{"formula": "orthorhombic magnesium germanium nitride", "case": "temperature: 500", "xc": "Boltzmann equation in the hybrid HSE06", "direction-averaged lattice thermal conductivity κ_lat at 500 K from the HSE06 phonon BTE [W/(m·K)]": 35.58, "lattice contribution to the thermal conductivity at 500 K, minimized over direction (Boltzmann equation, HSE06 hybrid functional) [W/(m·K)]": 34.07, "ratio of largest to smallest principal lattice thermal conductivity at 500 K from the phonon Boltzmann equation at the HSE06 level": 1.09, "HSE06-BTE average phonon linewidth normalized by frequency at 500 K [%]": 0.78, "κ_C/(κ_P + κ_C) at 500 K (phonon BTE, HSE06) [%]": 1.14}